vanadium disilicide [P6222], randomly distributed Si vacancies, 5.8 defects per 100 total sites or 9% of Si sites, initial moments parallel, no phonons, isotropic average, spin-up and spin-down conductivities summed; LDA + Kubo-Greenwood on PBEsol geometries (remark: spin mixing could raise it; the host has few or slow carriers, so it may be off severalfold); ρ_res 165 μΩ cm; concentration-normalised residual resistivity of the defects 28 μΩ cm per % of sites
molybdenum [Im-3m], Mn randomly substituted for Mo, 3.0 per 100 host sites, ferromagnetic initial configuration, static lattice, directionally averaged, two-current model; PBEsol + Kubo-Greenwood (remark: spin mixing could raise it severalfold; functionals differ widely on it); ρ_res 2.5 μΩ cm; concentration-normalised residual resistivity of the defects 0.83 μΩ cm per % of sites
Ru [P63/mmc], randomly placed I atoms on Ru sites, 3.1 per 100 lattice sites, atoms at rest, averaged over directions; r2SCAN + Kubo-Greenwood on PBEsol geometries; ρ_res 31.0 μΩ cm; concentration-normalised residual resistivity of the defects 9.9 μΩ cm per % of sites
Al3Y [P63/mmc], Al randomly substituted for Y, Y-site fraction 25%, overall site fraction 6.2/100, no phonons, direction-averaged; PBEsol + Kubo-Greenwood (remark: over 15% unsure, as the sampled cells differ); ρ_res 56.6 μΩ cm; concentration-normalised residual resistivity of the defects 9.1 μΩ cm per % of sites
Ir54Ta36N10 as a non-crystalline solid, quenched from the melt, no thermal motion; r2SCAN + Kubo-Greenwood on PBEsol geometries (remark: this method missed its lab check on glasses; a learned potential made the glass); electrical resistivity in the T → 0 limit 201 μΩ cm
IrAl [Pm-3m], randomly placed Mg atoms on Al sites, 25.0 per 100 lattice sites, or 50% of the Al sites, atoms at rest, averaged over directions; PBEsol + Kubo-Greenwood (remark: unreliable and perhaps mostly an artifact, as the method gives even the perfect crystal a sizable resistivity; spin-orbit coupling, which is left out, would probably raise it); ρ_res 5.8 μΩ cm; concentration-normalised residual resistivity of the defects 0.23 μΩ cm per % of sites
amorphous Ta36Al54C10, melt-quenched, atoms at rest; r2SCAN + Kubo-Greenwood on PBEsol geometries (remark: this method missed its lab check on glasses; a learned potential made the glass); electrical resistivity in the T → 0 limit 194 μΩ cm
Mo36Si24O40 as a non-crystalline solid, quenched from the melt, no thermal motion; r2SCAN + Kubo-Greenwood on PBEsol geometries (remark: this method missed its lab check on glasses; the true value may be far higher, owing to localization; glasses richer in Si come out far too low; its elements have begun to separate, so it may depend on the cell's size; a learned potential made the glass); electrical resistivity in the T → 0 limit 578 μΩ cm
trimolybdenum silicide [Pm-3n], oxygen atoms inserted at random interstitial positions, N_defects/N_sites = 6.2/100, static ions, directional average; PBEsol + Kubo-Greenwood (remark: not checked against measurements; the interstitials may not be on their most stable site; another site could change it twofold or more; not fully relaxed); ρ_res 71.0 μΩ cm; concentration-normalised residual resistivity of the defects 11 μΩ cm per % of sites
Ti60Al15N25 as a non-crystalline solid, quenched from the melt, no thermal motion; r2SCAN + Kubo-Greenwood on PBEsol geometries (remark: this method missed its lab check on glasses; a learned potential made the glass); electrical resistivity in the T → 0 limit 223 μΩ cm
elemental tantalum [Im-3m], Ar randomly substituted for Ta, N_defects/N_sites = 6.0/100, static ions, directional average; r2SCAN + Kubo-Greenwood on PBEsol geometries (remark: many defects may have changed form on relaxing); ρ_res 47.1 μΩ cm; concentration-normalised residual resistivity of the defects 7.9 μΩ cm per % of sites
ruthenium monoaluminide [Pm-3m], Ru randomly substituted for Al, 11.8 defects per 100 total sites or 24% of Al sites, initial moments parallel, no phonons, isotropic average, spin-up and spin-down conductivities summed; PBEsol + Kubo-Greenwood (remark: spin mixing could raise it; some moments ended antiparallel, which may not be the lowest order); ρ_res 133 μΩ cm; concentration-normalised residual resistivity of the defects 11 μΩ cm per % of sites